Calculated properties

lithium scandium tin fluoride (LiScSnF6) (P312); DFT-r2SCAN; formation energy per atom: -3.35 eV/atom
lithium rhodium zirconium oxide (Li4RhZrO6) (C2); DFT-r2SCAN; electron DOS mass mde: 9.5 mₑ; effective density of states for electrons at T = 300 K: 7.4e+20 cm⁻³; ΔE to next CB (same spin): 2.34 eV; spin splitting between the conduction band edges: 2.05 eV; effective mass of a hole (m*h): 4.9 mₑ; density of states effective mass of holes: 4.1 mₑ
Lu3Rh9Sn3Si2 (P-62m); DFT-r2SCAN; mean net atomic charge of Lu from Bader analysis: 1.71 e; mean net atomic charge of Rh from Bader analysis: -0.91 e; mean net atomic charge of Sn from Bader analysis: 0.53 e; mean net atomic charge of Si from Bader analysis: 0.71 e
strontium bismuth selenide (Sr4Bi6Se13) (P21/m); r2SCAN+rVV10; Bi–Se nearest-neighbor distance: 2.71 Å; Sr–Se nearest-neighbor distance: 3.00 Å